## P1 Ti1 (Fm3̄m)
AM05 results
formation energy from the elements: -1.2 eV/atom
expt.: P1 Ti1 (hexagonal, P63/mmc): formation enthalpy = -283 kJ/mol (298 K)

## Bi1 I1 (P6₃/mmc)
r2SCAN+D3(BJ) results
mean carrier speed at the Fermi energy: 4.919 10⁵ m/s

## Mo2 O11 Ta2 (R3̄m), under uniaxial strain of +2.25% in the [112̄0] direction
HSE06@PBE results
calculated lowest direct band-gap energy E_dir: 4.334 eV

## Au1 Co1 V1 Y1 (Amm2)
DFT (PBEsol) results
remark: doubtful: it includes the strain energy of another functional's geometry
formation energy from the elements: 0.0 eV/atom